Compound	Symmetry	Method	ε∞ (r2SCAN)
BiBO3	P21/c	DFT-r2SCAN	4.21